Computed values

B2 RuAl (uniaxially strained by +2.4% along [110], zero transverse strain) was studied in PET-MAD-S 1.6 (machine-learned potential), where its frequency of the lowest Γ-point optical mode (negative values denote imaginary frequencies) equals 289.1 cm-1. Zn2SnSiO6 in R3 was studied in DFT-PBE, where its V/N equals 10.6 Å³ per atom. Within DFT-r2SCAN, CoPd3Ni2Si3 in I-4m2 is found to have an electronic density of states near the Fermi level (within about 0.2 eV) of 0.629 states/eV per atom. hexagonal GaN (biaxially strained by +3% in the (0001) plane) was studied in PBE+D3, where its harmonic mean of the directional hole effective masses equals 0.361 mₑ. When unstrained GaN (hexagonal, P63mc) is measured, the hole mass is 0.6 m_e (298 K).